Within r²SCAN, an O atom (bonded to 1 In, 1 Ga and 2 Zn; 3.33 Å from the defect) at an O vacancy holding one H (charge +1; as H on metal; the missing O was bonded to 2 In and 1 Zn; nearest metals Zn at 1.8 Å, In at 2.0 Å, In at 2.3 Å, In at 3.3 Å and Zn at 3.5 Å) in amorphous multicomponent oxide with In, Ga and Zn cations in a mole ratio of 2:1:3 (remark: such values missed their lab check; a learned potential made the glass) is found to have a quadrupole coupling C_Q of ¹⁷O of -1.42 MHz and a field-gradient asymmetry η of 0.55.